Calculated properties

α-Al2O3 (R-3c), interstitial Al, charge +1, C3 symmetry / RPBE at r2SCAN's lattice / average distance between the defect Al atom and 3 neighboring O atoms: 1.952 angstrom
bixbyite Y₂O₃, Al replacing Y adjacent to Zr replacing Y, q = +1, point group C1 / HSE06 at r2SCAN's lattice (remark: the structure may be metastable in r2SCAN) / average distance between the defect Al atom and 3 neighboring O atoms: 1.831 angstrom